Stillinger-Weber (force field) gives a (010)-oriented surface of HgZn$_{2}$Te$_{3}$ (space group Cc) (13.2 Å thick) a surface energy of 0.6 J m⁻².

r²SCAN gives ScTa$_{5}$Nb$_{10}$C$_{8}$ (space group P3m1) (middle one of the dopant pairs) a unit-cell parameter a of 6.264 Å, a lattice constant c of 19.95 Å and a closest separation of the Sc atom pair of 5.011 Å.

optB88-vdW gives a (100)-oriented surface of double perovskite Ba$_{2}$CaReO$_{6}$ (space group I4/m) (5.9 Å thick) (remark: doubtful: it includes the strain energy of another functional's geometry) a surface energy of 1.2 J m⁻².

r²SCAN gives a film with its surfaces parallel to the (101) planes of Fe$_{6}$Co$_{2}$N (approximately 8 Å thick, indexed in the ordered unit cell, with Mn on the outermost Co sites) a vacuum work function of 4.3 eV.

WC predicts that ZrNbVGe6 (space group P2) has a N(E) within ~0.4 eV of E$_{F}$ of 0.365 states/eV per atom.

LDA gives the point defect $\mathrm{Ag_{Mn}}$ in MnGaGe (space group P4/nmm) (substituted fraction x = 1/8) a N(E) within ~0.4 eV of E$_{F}$ of 0.666 states/eV per atom, a spin polarisation in the vicinity of the Fermi level of -30.64 % and a maximum local spin moment of 1.371 Bohr magnetons.

MACE-MPA-0 (machine-learned potential) gives Ta$_{5}$WC$_{6}$ (space group C2/m) a lowest zone-center optical phonon frequency (negative if imaginary) of -25.53 1/cm.

PBEsol gives the (11-20) surface of CaZnSbH (space group R-3m) (8.6 Å film) an ionisation energy of 4.3 eV.